DFT results

Crystal, Space group, System, Theory, Remark, Result
Sr2FeO3F, P4/nmm, -, r²SCAN+U, -, K0 109 GPa
RhPO₄(101), Pnma, -, r²SCAN, -, IP 7.11 eV
lithium silver fluoride (LiAg₄F₅), I4, (130) slab, r²SCAN, -, surface energy 0.43 J/m2
Co₃Sn₇ intermetallic, Im3̄m, "(100) slab, treated as non-magnetic", r²SCAN, -, electron work function 4.46 eV
Sc2ZrB4Bi2, P-3m1, -, r²SCAN, -, E_form -0.73 eV/atom
Cu₇Ag intermetallic, Pmmm, (111) slab, r²SCAN, -, surface energy 1.48 J/m2
lithium platinum antimonide (Li₂PtSb), F4̄3m, -, r²SCAN+rVV10, -, density ρ 8.85 g/cm^3; E_compound − E_competing phases -24 meV per atom; cohesion energy 3.75 eV/atom; total DOS at the Fermi energy 0.30 per eV per atom
Pd₄Sb₇P, R3, -, r²SCAN, -, E_form -0.31 eV/atom
zirconium palladium nitride (Zr₂Pd₂N), P3̄m1, (011̄1) slab, r²SCAN, -, electron work function 3.61 eV
KTlBaPt₂Ir₄B₇N₇Te₁₂, P3, -, r²SCAN+rVV10, -, E_form -0.83 eV/atom
Li2H4TeO6, C2/m, "scheme: MBD-FI, parts: layers", HSE06+TS (on r²SCAN+D4's structures), unreliable with an alkali metal, HSE06+TS exfoliation energy 95.2 meV/Å^2
KSrHfTaN₄, P4/nmm, -, r²SCAN, -, calculated bandgap 1.09 eV
MoNiPt, Pmmn, neutral Ni vacancy, r²SCAN, -, change in net magnetic moment per vacancy 0.00 Bohr magnetons
potassium iridium oxide (K₃IrO₅), P1, treated as non-magnetic, r²SCAN, -, E_form -1.26 eV/atom
NaGeP(101̄3), P6₃mc, -, r²SCAN+rVV10, may be polar, surface energy 0.84 J/m2
VW4Sb, P4/nmm, -, r²SCAN, -, elastic shear modulus 50 GPa; Young's modulus 130 GPa